Simulation summary

compound  space group  theory  remark  result  experimental value
rhombohedral VZrCN  R3̄m  GGA-PBEsol  -  density 6.717 g/cm³; mean distance to the nearest neighbour 2.158 Å; lattice constant a 3.092 Å; lattice constant c 30.13 Å; mean distance from the Zr site to its 6 nearest neighbours 2.260 Å  -
Tl3PS3  R3m  r²SCAN  -  density 6.576 g/cm³; mean distance to the nearest neighbour 2.529 Å; lattice constant a 9.739 Å; lattice constant c 6.828 Å; mean distance from the P site to its 3 nearest neighbours 2.118 Å  -
hexagonal Zr₃O₂S  P6₃/mmc  r²SCAN  -  density 6.734 g/cm³; mean distance to the nearest neighbour 2.352 Å; lattice constant a 3.362 Å; lattice constant c 17.02 Å; mean distance from the O site to its 6 nearest neighbours 2.310 Å  -
orthorhombic AuCu₂  Immm  r²SCAN  doubtful: two programs disagree under PBEsol  density 13.21 g/cm³; lattice constant c 8.325 Å  -
GaSb3N3As  P3m1  r²SCAN  -  density 5.672 g/cm³; mean distance to the nearest neighbour 2.207 Å; lattice constant a 3.619 Å; lattice constant c 14.25 Å; mean distance from the Sb site to its first shell of neighbours 2.348 Å  -
hexagonal CsLuO₂  P6₃/mmc  r²SCAN  -  density 7.996 g/cm³; mean distance to the nearest neighbour 2.474 Å; lattice constant a 3.462 Å; lattice constant c 13.60 Å; mean distance from the O site to its 3 nearest neighbours 2.283 Å  CsLuO2 (phase not stated): density 7.8 g/cm³
zinc-blende LiF  F-43m  HSE  -  density 2.152 g/cm³; mean distance to the nearest neighbour 1.866 Å; lattice constant a 4.310 Å; mean distance from the F site to its 4 nearest neighbours 1.866 Å  LiF (Fm-3m): density 2.6 g/cm³ (single crystal, 293 K)
tetragonal TiTaZrAl₅  P4/mmm  r²SCAN  -  density 5.642 g/cm³; mean distance to the nearest neighbour 2.823 Å; lattice constant a 3.992 Å; lattice constant c 8.402 Å; mean distance from the Zr site to its 12 nearest neighbours 2.893 Å  -
tetragonal AuInTe₂  P4̄m2  r²SCAN  -  density 7.060 g/cm³; mean distance to the nearest neighbour 2.761 Å; lattice constant a 4.557 Å; lattice constant c 6.421 Å; mean distance from the Au site to its 4 nearest neighbours 2.733 Å  -
triclinic MoWC₂  P1̄  GGA-PBEsol  -  density 11.59 g/cm³; mean distance to the nearest neighbour 2.120 Å; lattice constant a 4.233 Å; lattice constant b 4.233 Å; lattice constant c 5.094 Å; mean distance from W to its 5 nearest neighbours 2.128 Å  -
tetragonal Ir₂GaAl  P4/mmm  r²SCAN  -  density 14.63 g/cm³; mean distance to the nearest neighbour 2.603 Å; lattice constant a 3.012 Å; lattice constant c 6.016 Å; mean distance from the Ir site to its 8 nearest neighbours 2.608 Å  -
tetragonal WMo₂Ta  P4/mmm  r²SCAN  -  density 14.22 g/cm³; mean distance to the nearest neighbour 2.754 Å; lattice constant a 3.189 Å; lattice constant c 6.394 Å; mean distance from the Ta site to its 8 nearest neighbours 2.783 Å  -
ZrSn5N8  R-3m  r²SCAN  -  density 7.102 g/cm³; mean distance to the nearest neighbour 2.119 Å; lattice constant a 6.432 Å; lattice constant c 15.60 Å; mean distance from the Sn site to its first shell of neighbours 2.162 Å  -
SrSbS2Cl  C2/m  r²SCAN  -  density 3.514 g/cm³; mean distance to the nearest neighbour 2.661 Å; lattice constant a 14.07 Å; lattice constant b 4.062 Å; lattice constant c 10.22 Å; β of the conventional cell 90.44 °  -
monoclinic Sn₂Cu  C2/c  r²SCAN  -  density 7.563 g/cm³; mean distance to the nearest neighbour 2.616 Å; lattice constant a 6.622 Å; lattice constant b 11.50 Å; lattice constant c 4.312 Å; β of the conventional cell 126.4 °  -
cubic Hf₄C  Pm3̄m  r²SCAN  -  density 12.76 g/cm³; mean distance to the nearest neighbour 2.466 Å; lattice constant a 4.554 Å; mean distance from the C site to its 6 nearest neighbours 2.277 Å  -